DFT results

C6H14AgN4O12 (P-1, triclinic), ε_biax = +2% in the (001) plane / rVV10 / energy relative to the unstrained cell 1.065 meV/atom / mean in-plane stress, positive in tension 0.891 GPa
Ir2CuAl4 (R-3m, rhombohedral), ε_biax = +0.5% in the (0001) plane / PET-OMAD-S (machine-learned potential) / energy relative to the unstrained cell 0.680 meV/atom / mean in-plane stress, positive in tension 1.521 GPa
RuAl2 (I4/mmm, tetragonal), ε_[110] = -1%, uniaxial / DFT-r2SCAN / energy relative to the unstrained cell 1.446 meV/atom / uniaxial stress, positive in tension -3.290 GPa
ScRhCoSi2 (C2, monoclinic), +1% strain along [100], no Poisson relaxation / PET-OMat-S (machine-learned potential) / energy relative to the unstrained cell 1.284 meV/atom / uniaxial stress, positive in tension 2.739 GPa
ordered Mn8Sn0.5Ge0.5 (C2/m, monoclinic), ε_[010] = +1.2%, uniaxial / DFT-HSE06 / energy relative to the unstrained cell 1.426 meV/atom / uniaxial stress, positive in tension 3.204 GPa
A15 niobium-germanium (Pm-3n, cubic), ε_biax = -0.5% in the (111) plane / PET-MAD-S 1.6 (machine-learned potential) / energy relative to the unstrained cell 0.612 meV/atom / mean in-plane stress, positive in tension -1.137 GPa
ordered InTe0.5Se0.5 (Fmmm, orthorhombic), ε_biax = -2.25% in the (010) plane / SCAN+rVV10 / energy relative to the unstrained cell 6.323 meV/atom / mean in-plane stress, positive in tension -1.548 GPa
cobalt distannide (CoSn2) (I4/mcm, tetragonal), ε_[001] = -1.5%, uniaxial / MACE-MPA-0 (machine-learned potential) / energy relative to the unstrained cell 1.918 meV/atom / uniaxial stress, positive in tension -2.232 GPa
aluminum telluride (Al2Te3) (I41md, tetragonal), ε_[110] = +2.4%, uniaxial / DFT-PBEsol / energy relative to the unstrained cell 0.674 meV/atom / uniaxial stress, positive in tension 0.298 GPa
alpha-tin monoxide, sheared by +2.4% between the [001] and [110] axes / r2SCAN+D3(BJ) / energy relative to the unstrained cell 0.965 meV/atom / shear stress 0.748 GPa
lanthanum oxide (La2O3) (Pnma, orthorhombic), (100) biaxial strain, ε∥ = +1%, ε⊥ = 0 / PET-OMat-S+D3(BJ) (machine-learned potential) / energy relative to the unstrained cell 2.333 meV/atom / mean in-plane stress, positive in tension 2.368 GPa
InAlSe3 (Cmc21, orthorhombic), ε_biax = -1.5% in the (010) plane / rev-vdW-DF2 / energy relative to the unstrained cell 3.875 meV/atom / mean in-plane stress, positive in tension -1.589 GPa